{"compound": "GeIrNiO6", "space_group": "P312, No. 149", "method": "r2SCAN+U", "cell volume per atom [A^3/atom]": 10.3}
{"compound": "Cu2MnO6Ti", "space_group": "P-1, No. 2", "method": "r2SCAN+U", "calculated density [g/cm3]": 5.37, "energy above the lowest-energy combination of other phases [meV/atom]": 40}
{"compound": "Ba2InO6Pa", "space_group": "I4/m, No. 87", "method": "r2SCANh", "net magnetic moment μ [μB per atom]": 0.00}
{"compound": "Se2Zr", "space_group": "Fd-3m, No. 227", "system": "no spin", "method": "r2SCAN+rVV10", "cell volume per atom [A^3/atom]": 26.0}
{"compound": "LaNi6Si4", "space_group": "P-6m2, No. 187", "method": "r2SCAN", "elastic shear modulus [GPa]": 75, "tensile modulus [GPa]": 197}
{"compound": "Ag4N2O7", "space_group": "P-4n2, No. 118", "method": "DD-r2SCANH with spin-orbit coupling", "calculated bandgap [eV]": 3.35}
{"compound": "ordered Hf0.25Zr0.75O2(112)", "space_group": "P-1, No. 2", "method": "r2SCAN", "surface formation energy [J/m2]": 1.18}
{"compound": "SnSe3", "space_group": "C2/m", "method": "r2SCAN+rVV10", "cell volume per atom [A^3/atom]": 34.7}